DFT results

- Mo3Al (Pm-3n), F migration by the interstitial mechanism, under 1 bar of F2, as if the solution stayed dilute and no compound formed: r²SCAN+rVV10 + harmonic transition-state theory on rescaled r²SCAN geometries and vibrations (remark: not checked against measurements) log10 P (permeability in atoms/m/s, T = 100 °C) -1.8, log10 P (permeability in atoms/m/s, T = 400 °C) 7.0, log10 P (permeability in atoms/m/s, T = 800 °C) 11.1
- IrSi (No. 62), N hopping between interstitial positions, in the fastest direction, along [010], under 1 bar of N2, as if the solution stayed dilute and no compound formed: r²SCAN+rVV10 + harmonic transition-state theory on rescaled r²SCAN geometries and vibrations (remark: not checked against measurements; reaching this path from the most stable site may cost more) log10 P (permeability in atoms/m/s, T = 100 °C) -21.6, log10 P (permeability in atoms/m/s, T = 400 °C) -4.1, log10 P (permeability in atoms/m/s, T = 800 °C) 4.0
- AuAl2 (No. 225), F hopping between interstitial positions, under 1 bar each of HF and H2, as if the solution stayed dilute and no compound formed: r²SCAN + harmonic transition-state theory (remark: not checked against measurements; the barrier differs much at the rougher settings that chose the path; in at least one functional the barrier is too small to resolve) log10 P (permeability in atoms/m/s, T = 100 °C) 5.0, log10 P (permeability in atoms/m/s, T = 400 °C) 11.0, log10 P (permeability in atoms/m/s, T = 800 °C) 13.9
- RuAl (No. 221), B hopping between interstitial positions, under 1 bar each of B2H6 and H2, as if the solution stayed dilute and no compound formed: r²SCAN + harmonic transition-state theory (remark: not checked against measurements; beyond the dilute limit, so only a formal value) log10 P (permeability in atoms/m/s, T = 400 °C) 12.1, log10 P (permeability in atoms/m/s, T = 800 °C) 18.3
- Ir (No. 225), S hopping between interstitial positions, under 1 bar each of H2S and H2, as if the solution stayed dilute and no compound formed: r²SCAN+rVV10 + harmonic transition-state theory on rescaled r²SCAN geometries and vibrations (remark: not checked against measurements; the small cell strains the interstitial, raising its energy; the small cell strains the saddle, raising its energy) log10 P (permeability in atoms/m/s, T = 100 °C) -76.1, log10 P (permeability in atoms/m/s, T = 400 °C) -33.5, log10 P (permeability in atoms/m/s, T = 800 °C) -13.6
- TiAl (No. 123), N hopping between interstitial positions, in the fastest direction, within the (001) plane, under 1 bar of N2, as if the solution stayed dilute and no compound formed: r²SCAN+rVV10 + harmonic transition-state theory on rescaled r²SCAN geometries and vibrations (remark: not checked against measurements; run without spin, though r2SCAN would give the crystal moments; reaching this path from the most stable site may cost more; beyond the dilute limit, so only a formal value) log10 P (permeability in atoms/m/s, T = 100 °C) 21.2, log10 P (permeability in atoms/m/s, T = 400 °C) 19.7, log10 P (permeability in atoms/m/s, T = 800 °C) 19.0
- Cu (Fm-3m), Ar migration by the interstitial mechanism, at rest Ar takes a site of Cu and pushes that atom out, under 1 bar of Ar, as if the solution stayed dilute and no compound formed: r²SCAN + harmonic transition-state theory (remark: not checked against measurements; the small cell strains the interstitial, raising its energy; the small cell strains the saddle, raising its energy; reaching this path from the most stable site may cost more) log10 P (permeability in atoms/m/s, T = 100 °C) -114.4, log10 P (permeability in atoms/m/s, T = 400 °C) -56.2, log10 P (permeability in atoms/m/s, T = 800 °C) -29.2
- Pd2Si (No. 189), O hopping between interstitial positions, in the fastest direction, along [001], under 1 bar of O2, as if the solution stayed dilute and no compound formed: RPBE + harmonic transition-state theory on rescaled r²SCAN geometries and vibrations (remark: not checked against measurements; one saddle of the network is mostly a move of host atoms, with an assumed prefactor; reaching this path from the most stable site may cost more) log10 P (permeability in atoms/m/s, T = 100 °C) 6.7, log10 P (permeability in atoms/m/s, T = 400 °C) 11.8, log10 P (permeability in atoms/m/s, T = 800 °C) 14.2
- Al3Sc (No. 221), He hopping between interstitial positions, under 1 bar of He, as if the solution stayed dilute and no compound formed: PBEsol + harmonic transition-state theory on rescaled r²SCAN geometries and vibrations (remark: not checked against measurements) log10 P (permeability in atoms/m/s, T = 100 °C) -35.1, log10 P (permeability in atoms/m/s, T = 400 °C) -12.1, log10 P (permeability in atoms/m/s, T = 800 °C) -1.4
- Rh (No. 225), Br hopping between interstitial positions, under 1 bar of Br2, as if the solution stayed dilute and no compound formed: PBEsol + harmonic transition-state theory on rescaled r²SCAN geometries and vibrations (remark: not checked against measurements; the small cell strains the interstitial, raising its energy; the small cell strains the saddle, raising its energy) log10 P (permeability in atoms/m/s, T = 100 °C) -98.3, log10 P (permeability in atoms/m/s, T = 400 °C) -46.5, log10 P (permeability in atoms/m/s, T = 800 °C) -22.5